Calculated properties

transition-state theory on r²SCAN+rVV10 with PBEsol's prefactor gives a single V adatom on the Rh(110) surface (remark: this method missed its lab check on barriers; the adatom is metastable, as it's lower once it enters or rearranges the surface; functionals disagree on its spin; the slab's magnetism may be an artefact; the prefactor is assumed, and may be tenfold off) a rate per path of exchange with a surface atom (25 °C) of 9.2e+08 s⁻¹, a rate per path of exchange with a surface atom (100 °C) of 4.1e+09 s⁻¹, a rate per path of exchange with a surface atom (250 °C) of 2.2e+10 s⁻¹ and a rate per path of exchange with a surface atom (400 °C) of 5.7e+10 s⁻¹.
HSE06 gives an ordinary Si-Si bond with one extra Cl, near the interface of Si4O5N2 with Si(001) (at a depth of 1.0 Å in the Si from interface 1) (remark: one site in one model; the passivant doesn't stay bonded at the defect; not checked against measurements) a binding energy (positive if bound) relative to a free Cl atom (Fermi level at the CBM of Si) of 2.32 eV.
rev-vdW-DF2 gives AlH3(N(CH3)3) adsorbed on Al/Rh-terminated RhAl(110) precovered with 11.9 F per nm² (1.01 nm² cell) (remark: the surface itself rearranges; the layer rearranges into a lower form than its reference; an adsorbed state may be short-lived; it may split as it lands; the layer has a lower arrangement that the search missed; may include a further rebuilding of the surface) a net Bader charge on the adsorbate of 0.84 e, a work function change on adsorption of -1.80 eV and a highest harmonic wavenumber of the adsorbate of 3071 cm-1.
RPBE on r²SCAN geometries predicts that Sb on Ta's site in amorphous Ta39Al14N47 (mean over sites) (remark: not checked against measurements; a learned potential made the glass; some hops don't start from their lowest state; sites were chosen for an easy hop of the host's atom) has a barrier to hop into a neighbouring Ta vacancy of 1.03 eV.
r2SCAN gives wurtzite Al0.67Sc0.33N alloyed with Zn and Hf at 8.33% and 8.33% of the cation sites, respectively (zero stress, single Al24Sc16Hf4Zn4N48 SQS, homogeneous polarization switching via the nonpolar h-BN-like phase) (remark: the same calculation in r2SCAN+rVV10 missed its lab check; real films switch at far lower fields) an intrinsic coercive field from the path's steepest slope (forward) of 8.2 MV/cm and an intrinsic coercive field from the path's steepest slope (backward) of 7.3 MV/cm.
rev-vdW-DF2 gives the band of the antisymmetric C-H stretch of CH3 bonded to Si (2 modes per cell) at the reacting site after the step SiH3CH3(g) → SiH3* + CH3* (at the two atoms of one dimer (bare Si and bare Si)) on Si(001)-2×1 with adsorbed H on all spectator sites (cell area 2.4 nm²) (remark: not checked against measurements; the product may have lower forms) an infrared intensity (per cell, field normal to the surface) of 0.2 km/mol.
PBEsol ΔSCF on r²SCAN geometries predicts that a pair made of a substitutional S dopant and a substitutional S dopant in cubic diamond (carbon) (charge +2, atom: C with 3 C at 1.52 to 1.54 Å and 1 S at 1.68 Å, 1.7 Å from the defect) (remark: such values missed their lab check; one k-point can split like atoms by about 0.3 eV) has a core-level C 1s binding-energy shift (relative to the perfect crystal) of 2.43 eV.
r2SCAN predicts that an O atom (bonded to 3 Ga; 3.75 Å from the defect) at interstitial H (charge +1; as a hydroxyl; nearest metals Ga at 2.4 Å, Ga at 2.4 Å, Ga at 2.6 Å, Zn at 2.7 Å and Zn at 3.1 Å) in amorphous gallium-zinc oxide (5:1 Ga:Zn) (remark: not checked against measurements; a learned potential made the glass; without the cell's charged background, about 0.2 eV higher per unit of positive charge; with the core hole its sign may differ) has an initial-state O 1s binding-energy shift (relative to its element's mean in the defect-free film) of -0.02 eV and an initial-state O 1s binding-energy shift (relative to the same atom without the defect) of 0.47 eV.
r²SCAN on r²SCAN+rVV10 geometries predicts that an O atom (bonded to C and Si; one of 2 alike) of intact adsorbed Si(OEt)4 on bare C54-TiSi2(001) (coverage 0.64 per nm²) (remark: the thin slab distorts; the surface is metastable, as it has a lower form) has a Bader charge of O (ground state) of -1.37 e, a Bader charge of O (with the core hole, counting its charge) of -0.80 e, an adsorbate's gain of Bader electrons with the core hole (which overstates the charge transfer) of 0.61 and a range of the initial-state O 1s shifts over the like atoms (highest less lowest) of 0.11 eV.
HSE06 on r²SCAN+rVV10 geometries predicts that polar orthorhombic (Pca21) HfO2 with La on 6.25% of the cation sites and compensating vacancies on 1.56% of the O sites, with the dopants filling adjacent cation planes in turn, normal to the polar phase's b axis (stress-free, Hf30La2O63 cell, uniform polarization reversal with the polar and spacer layers swapping roles) (remark: not checked against measurements; may be too low, as this method's own top may lie elsewhere; another path to the same state is lower) has a switching barrier of 53.1 meV per formula unit.
dielectric-dependent r²SCAN hybrid on r²SCAN geometries gives substitutional Cu on the In site at the In core of a Lomer dislocation in indium(III) phosphide (InP) (F-43m, #216) (Burgers vector 1/2⟨110⟩, line along ⟨110⟩, glide plane (001), core structure: 5/7 ring, one defect per 16.7 Å of line) (remark: the same calculation in r2SCAN missed its lab check in Si; may be much too strong, as the cell's other dislocations add to the shear; includes the potential of a charged line, which depends on the cell; the crystal between the cell's cores is strongly sheared) a binding energy to the dislocation (positive if they attract, Fermi level at mid-gap, charge +1 at the core and -2 in the bulk) of 1.00 eV.
r2SCAN gives an added Ge atom in titanium diboride (TiB2) (P6/mmm, #191) (on a B site, having kicked out the B atom) a Bader charge of Ge of -0.74 e, a magnetic moment of Ge of 0 μB, a relaxation volume of 20.5 Å³, a shortest Ge-B distance of 1.94 Å and a shortest Ge-Ti distance of 2.45 Å.
r²SCAN+rVV10 gives a wurtzite-phase Al0.67Sc0.33N (0001) layer between two grounded Ti-terminated TiN (111) contacts (8 cation planes thick, ordered alloy with zigzag chains of the rarer cation, rock-salt TiN strained to fit the film, abrupt single-domain model, with 1/3 H added for each outermost cation at its top interface, polarized toward the top interface) (remark: not checked against measurements; the electrode is strained by up to 5.6%) an out-of-plane polarization in the film's middle as a share of the bulk's of 104 %.
HSE06-D3(BJ)//r²SCAN+rVV10 predicts that a neutral Sb atom on N's site in clean GaN (11-20) facet (1.14 nm² surface cell) (remark: r2SCAN+rVV10 missed its lab check) has a segregation energy from the fifth atomic layer to the top atomic layer (negative if favourable) of -5.72 eV and a segregation energy from the fifth atomic layer to the fourth atomic layer (negative if favourable) of -0.13 eV.
r2SCAN gives wurtzite GaN with Ca on 25% of the cation sites and Sn on 25% of the cation sites (stress-free, one quasi-random Ga24Ca12Sn12N48 cell, uniform polarization reversal through the layered hexagonal structure) (remark: not checked against measurements) a switching barrier of 242.3 meV per formula unit, an energy of the reversed state relative to the start, with the dopants left in place of 1.9 meV per formula unit and a spontaneous polarization (half the charge switched along c) of 108.8 μC/cm².
ωB97M-V//ωB97X-D3(BJ) (ωB97X-V for some structures) predicts that the gas-phase silylation NiCl2 + SiHCl3 → Ni(SiCl3)Cl + HCl has a Eckart tunneling factor at the highest transition state (100 °C, singlet path) of 1, a Eckart tunneling factor at the highest transition state (200 °C, singlet path) of 1, a Eckart tunneling factor at the highest transition state (300 °C, singlet path) of 1 and a Eckart tunneling factor at the highest transition state (400 °C, singlet path) of 1.
HSE06 predicts that C on N's site next to C on N's site in Si2N2O (Cmc21) (in its lowest form at each charge) (remark: not checked against measurements) has a relaxation volume (charge +2, Fermi level at the valence band top) of 4.2 Å³, a relaxation volume (charge +2, Fermi level at the conduction band bottom) of 22.8 Å³, a slope of the formation energy with tensile biaxial strain in the (001) plane (charge +2, Fermi level at the valence band top) of 105 meV/% and a slope of the formation energy with tensile strain under uniaxial stress along [100] (charge +2, Fermi level at the valence band top) of -30 meV/%.
HSE06 on r²SCAN geometries gives an extra Ni atom in amorphous ZnSnO3 (charge +2, Fermi level at mid-gap, mean over cells' lowest sites) (remark: not checked against measurements; a learned potential made the glass) a solution energy (against a free Ni atom) of -6.00 eV.
r²SCAN on r²SCAN+rVV10 geometries gives a surface Zn atom (bonded to 2 F and O, and to Cl of the adsorbate; 1.3 Å below the adsorbate-free surface's top heavy atom) beside reacted HCl (split into Cl (on Zn) and H (on O)) on fluorinated wurtzite ZnO(10-10) (F coverage 11.9 nm⁻²) (coverage 0.75 × 10¹⁴ cm⁻²) (remark: the surface is metastable, as it has a lower form; other products may be lower) a Bader charge of Zn (ground state) of 1.35 e and a Bader charge of Zn (with the core hole, counting its charge) of 1.93 e.
HSE06 on r²SCAN geometries gives an O atom (bonded to 2 In, 1 Ga and 1 Zn at 1.86 to 2.39 Å) in amorphous InGaZnO_x (In/Ga/Zn molar ratio 4/1/1) (sample 7, generated by quenching, no defect introduced) (remark: such values missed their lab check; a learned potential made the glass) a quadrupole coupling C_Q of ¹⁷O of 3.69 MHz.
HSE06 on r²SCAN geometries predicts that a Zn atom (bonded to 4 O; to 5 O without the defect; 3.48 Å from the defect) at an O vacancy with one H 3.0 Å away (charge -1; as H on metal; the missing O was bonded to 1 In and 3 Zn; the metals nearest to the vacant site are Zn at 1.4 Å, Zn at 1.5 Å, In at 2.1 Å, Zn at 2.5 Å and Zn at 3.2 Å) in amorphous indium-zinc oxide (1:3 In:Zn) (remark: such values missed their lab check; a learned potential made the glass; it may ionize in a larger cell; metals trap two of the electrons, and in HSE06 such forms are almost never as stable as charge +1) has a quadrupole coupling C_Q of ⁶⁷Zn of 31.4 MHz.
HSE06 on r²SCAN geometries predicts that an In atom (bonded to 5 O at 2.05 to 2.24 Å) in amorphous InGaZnO_x (In/Ga/Zn molar ratio 3/1/1) (sample 7, generated by quenching, no defect introduced) (remark: such values missed their lab check, which had only other elements; a learned potential made the glass) has a quadrupole coupling C_Q of ¹¹⁵In of 298 MHz.
transition-state theory on HSE06-D3(BJ)//r²SCAN+rVV10 with a ωB97M-V cluster correction predicts that the reaction O-H* + WF6 → O-WF5* + HF (first ligand exchange) on 4H-SiC(0001) slab whose top Si atoms each carry one OH (0.98 nm² surface cell) (remark: r2SCAN+rVV10 missed its lab check on barriers; a lower path may exist; on the hexagonally stacked one of this polytype's two terraces) has a log10 of the rate of crossing the barrier in s⁻¹ (from the gas at 1 Torr, per free site, 100 °C) of -8.1, a log10 of the rate of crossing the barrier in s⁻¹ (from the gas at 1 Torr, per free site, 200 °C) of -6.5, a log10 of the rate of crossing the barrier in s⁻¹ (from the gas at 1 Torr, per free site, 300 °C) of -5.3, a log10 of the rate of crossing the barrier in s⁻¹ (from the gas at 1 Torr, per free site, 400 °C) of -4.5, a log10 of the rate constant of crossing the barrier in s⁻¹ (from the adsorbed state, 100 °C) of -1.0 and a log10 of the rate constant of crossing the barrier in s⁻¹ (from the adsorbed state, 200 °C) of 1.4.
RPBE//rev-vdW-DF2 predicts that CH2CHCH2 adsorbed on Si-terminated NiSi2(111) precovered with 2.6 Si per nm² (1.15 nm² cell) (remark: the same calculation in rev-vdW-DF2 missed its lab check on clean surfaces) has a formation energy (against CH4(g) and H2(g)) of 3.37 eV and a change in adsorption energy from the clean surface (positive if weaker) of 0.21 eV.
HSE06 on r²SCAN geometries predicts that an O atom (bonded to 2 In and 2 Ga; to 1 In and 2 Ga without the defect; 3.97 Å from the defect) at an O vacancy with one H 3.7 Å away (charge -1; as H on metal; the missing O was bonded to 2 In and 1 Ga; the metals nearest to the vacant site are In at 2.0 Å, In at 2.0 Å, In at 3.4 Å, In at 3.4 Å and In at 3.5 Å) in amorphous indium-gallium oxide (3:1 In:Ga) (remark: such values missed their lab check; a learned potential made the glass; metals trap two of the electrons, and in HSE06 such forms are almost never as stable as charge +1) has a quadrupole coupling C_Q of ¹⁷O of 2.30 MHz.
r2SCAN gives ZnO (P63mc) with Ti on 6.25% of the Zn sites (2.6×10²¹ cm⁻³) (periodic array of neutral dopants, at the undoped r2SCAN lattice, site symmetry m, no spin-orbit coupling) (remark: not checked against measurements; another form is close in energy, and other methods may prefer it) a share of the conduction band edge on Ti of 1.8 % and a spin splitting of the conduction band edge (minority minus majority) of 0.022 eV.
r2SCAN gives Bi replacing Y in cubic yttrium(III) oxide (Ia-3, #206) (Y site with O coordination number 6 and average bond distance 2.28 Å, supercell moment 1 μB for charge -1, 0 μB for charge -2, metastable atomic arrangement for charge -2) (remark: one charge is never the lowest (negative U); the host also self-traps holes; such barriers missed their lab check, and real ones can be far lower) a Marcus capture barrier (hole capture at charge -2) of 1.57 eV.
DD-PBE0 on r²SCAN geometries predicts that interstitial Zr in a-SiN:H with 20 at.% H (q = +4, midgap Fermi level, mean over the most stable site in each supercell) (remark: not checked against measurements; the glass is a bond-switching model) has a solution energy (against a free Zr atom) of -2.23 eV.
rev-vdW-DF2//r²SCAN+rVV10 predicts that the reaction O-Zr(C5H5)(OH)2* + H2O → O-Zr(OH)3* + CpH (co-reactant's ligand exchange; following O-H* + ZrCp(NMe2)3 → O-Zr(C5H5)(NMe2)2* + HNMe2 and then O-Zr(C5H5)(NMe2)2* + H2O → O-Zr(C5H5)(NMe2)(OH)* + HNMe2 and then O-Zr(C5H5)(NMe2)(OH)* + H2O → O-Zr(C5H5)(OH)2* + HNMe2; the grafted Zr is bonded to one O of the surface) on OH-terminated α-cristobalite SiO2(101) with 4.9 OH nm⁻² as single silanols (1.63 nm² supercell) (remark: r2SCAN+rVV10 missed its lab check on barriers; a higher saddle may lie on the way; a lower path may exist) has an activation barrier (from the adsorbed state) of 0.97 eV, a transition-state energy (relative to the separated reactants) of 0.29 eV, a reverse barrier (from the adsorbed products) of 0.51 eV and an overall barrier (largest rise from any state to a later one, desorption included) of 0.97 eV.
a mean-field microkinetic model on r²SCAN+rVV10//rev-vdW-DF2 (worse than guessing on published processes) predicts that two-step (AB) thermal ALD of Ni on single-crystal Ni(111), A = Ni(CO)4, B = HCHO (doses: 10 Pa for 2 s then 100 Pa for 10 s, with 5 s purges) (remark: this model missed its lab check; the model has no sink for the precursor's carbon, so any that stays limits growth; saturation is unsure, as dense layers rebuild the surface; unlimited, CVD-like growth from an endless supply of gas, with solid C favoured) has a net Ni growth per cycle (100 °C) of 1.2 atoms/nm², a net Ni growth per cycle (200 °C) of 300 atoms/nm² and a net Ni growth per cycle (400 °C) of 160000 atoms/nm².
LAK with a full core hole on r²SCAN geometries gives an O atom (neighbours Ga at 1.83 Å (which has 4 O), Ga at 1.93 Å (4 O), Ga at 2.11 Å (5 O); 1.51 Å from the defect) at an O vacancy (charge +2; the missing O was bonded to 3 Ga; nearest metals Ga at 1.9 Å, Ga at 1.9 Å, Ga at 2.1 Å, Ga at 3.2 Å and Zn at 3.5 Å) in amorphous gallium-zinc oxide (2:1 Ga:Zn) (remark: such values missed their lab check; a learned potential made the glass; includes a lasting rearrangement of the glass) a shift of the onset of the O K-edge absorption (relative to the same atom without the defect) of 0.11 eV and a shift of the centroid of the O K-edge absorption (relative to the same atom without the defect) of -0.99 eV.
HSE06 predicts that a pair made of N replacing O and a vacant Ga site in monoclinic gallia (Ga site: 4-fold O coordination, mean distance 1.84 Å, O site: 3-fold Ga coordination, mean distance 1.87 Å, net moment 1 μB (q = -1) and 0 μB (q = -2), metastable geometry for q = -1) (remark: one charge is never the lowest (negative U); such energies were too low in their lab check) has a vertical emission energy if radiative (electron capture at charge -1) of 0.19 eV and a vertical photoionization energy (electron release from charge -2) of 3.44 eV.